Simulation summary

| Compound | Symmetry | Case | Theory | Remark | Result |
|---|---|---|---|---|---|
| matlockite-type neodymium oxychloride | - | C_O center, in the growth that favours it most | r²SCAN with HSE06 band edges | further charges may be stable | formation energy at the VBM for charge state -2 11.08 eV |
| Bi₆ZnO₇(PO₄)₂ | C2, #5 | small hole polaron | DFT (r2SCAN) | - | trapping energy 0.52 eV; energy level above the valence band maximum 1.87 eV; lattice deformation energy 1.35 eV; hopping barrier 0.22 eV |
| Hg₃Te₂Se(1 3 0) | Imm2, #44 | half a plane of Hg termination above Te₂Se | r²SCAN+rVV10 | - | surface energy per unit area 0.23 J/m^2 |
| monobasic lead sulfate (Pb₂O(SO₄)) | C2/m, #12 | (0 0 1) facet, O termination above S | DFT (r2SCAN) | - | surface energy per unit area 0.37 J/m^2 |